baddeleyite (zirconium(IV) oxide), $\mathrm{Tc_{Zr}}$ center, charge +1, spin 1, about C1 symmetry, nucleus: Zr with 7 O at 2.04 to 2.28 Å, 3.43 Å from the atom with the most spin; HSE (remark: hardly checked against measurements for such a metal; the isotropic part is numerically unsure by about 3 MHz; the isotropic part lacks core polarization); isotropic ⁹¹Zr HFCC: -6.08 MHz
HfZrO4 (Pc), Rh on Hf's site, polar orthorhombic phase, Hf and Zr in alternate (001) planes, charge 0, spin 1/2, about C1 symmetry, nucleus: Zr with 7 O at 2.06 to 2.29 Å, 3.62 Å from the atom with the most spin; HSE (remark: hardly checked against measurements for such a metal; the isotropic part is numerically unsure by about 3 MHz; the isotropic part lacks core polarization); isotropic ⁹¹Zr HFCC: -12.8 MHz